Computed values

[r2SCAN shifted to the HSE06 gap] Cl₃O₁₀Te₂Y₅ (space group C2/m): long-wavelength refractive index = 1.94, high-frequency relative permittivity = 3.78, 589 nm refractive index = 1.98, long-wavelength refractive-index anisotropy = 0.088, birefringence (λ = 589 nm) = 0.096, Abbe coefficient = 34
[r2SCAN+rVV10 shifted to the HSE06 gap] C₁₀H₁₁NO₃S (space group P1̄): long-wavelength refractive index = 1.76, high-frequency relative permittivity = 3.11, 589 nm refractive index = 1.82, long-wavelength refractive-index anisotropy = 0.303, birefringence (λ = 589 nm) = 0.366, Abbe coefficient = 17